When SnCu [No. 63] is calculated with r²SCAN, the imaginary part of the interband dielectric function at 3 eV is 12 and the imaginary part of the interband dielectric function at 5 eV is 5.4.
When Y2IrSi3 [Fmmm] is calculated with r²SCAN, the imaginary part of the interband dielectric function at 0.5 eV is 34, the imaginary part of the interband dielectric function at 0.75 eV is 25, the imaginary part of the interband dielectric function at 1 eV is 19, the imaginary part of the interband dielectric function at 1.25 eV is 15, the imaginary part of the interband dielectric function at 1.5 eV is 16 and the imaginary part of the interband dielectric function at 2 eV is 16.
We ran r²SCAN on In2Pd3Y [No. 164] and found that its imaginary part of the interband dielectric function at 3 eV is 10 and its imaginary part of the interband dielectric function at 5 eV is 6.5.
We ran r²SCAN on Nb3Sc2Si3 [No. 38] and found that its imaginary part of the interband dielectric function at 0.5 eV is 48, its imaginary part of the interband dielectric function at 0.75 eV is 31, its imaginary part of the interband dielectric function at 1 eV is 40, its imaginary part of the interband dielectric function at 1.25 eV is 34, its imaginary part of the interband dielectric function at 1.5 eV is 28 and its imaginary part of the interband dielectric function at 2 eV is 23.
When GaAuNb [No. 11] is calculated with r²SCAN, the imaginary part of the interband dielectric function at 3 eV is 18 and the imaginary part of the interband dielectric function at 5 eV is 10.
We ran r²SCAN on AlGaNiFe [No. 47] and found that its imaginary part of the interband dielectric function at 0.5 eV is 48, its imaginary part of the interband dielectric function at 0.75 eV is 64, its imaginary part of the interband dielectric function at 1 eV is 50, its imaginary part of the interband dielectric function at 1.25 eV is 35, its imaginary part of the interband dielectric function at 1.5 eV is 34 and its imaginary part of the interband dielectric function at 2 eV is 19.
We ran r²SCAN on HfRh2Ge [No. 63] and found that its imaginary part of the interband dielectric function at 0.5 eV is 18, its imaginary part of the interband dielectric function at 0.75 eV is 10, its imaginary part of the interband dielectric function at 1 eV is 15, its imaginary part of the interband dielectric function at 1.25 eV is 20, its imaginary part of the interband dielectric function at 1.5 eV is 19 and its imaginary part of the interband dielectric function at 2 eV is 16.
When Mo4WNb [No. 65] is calculated with r²SCAN, the imaginary part of the interband dielectric function at 3 eV is 23 and the imaginary part of the interband dielectric function at 5 eV is 22.
We ran r²SCAN on LaRhIrAl5 [Imm2] and found that its imaginary part of the interband dielectric function at 3 eV is 10 and its imaginary part of the interband dielectric function at 5 eV is 8.2.
We ran r²SCAN on PtMg2BaGe [No. 107] and found that its imaginary part of the interband dielectric function at 0.5 eV is 16, its imaginary part of the interband dielectric function at 0.75 eV is 17, its imaginary part of the interband dielectric function at 1 eV is 18, its imaginary part of the interband dielectric function at 1.25 eV is 16, its imaginary part of the interband dielectric function at 1.5 eV is 19 and its imaginary part of the interband dielectric function at 2 eV is 18.
We ran r²SCAN on Ni6Sc2P5 [No. 139] and found that its imaginary part of the interband dielectric function at 0.5 eV is 64, its imaginary part of the interband dielectric function at 0.75 eV is 37, its imaginary part of the interband dielectric function at 1 eV is 22, its imaginary part of the interband dielectric function at 1.25 eV is 17, its imaginary part of the interband dielectric function at 1.5 eV is 20 and its imaginary part of the interband dielectric function at 2 eV is 14.
When Ga5Cu4Ca2 [No. 71] is calculated with r²SCAN, the imaginary part of the interband dielectric function at 3 eV is 11 and the imaginary part of the interband dielectric function at 5 eV is 7.1.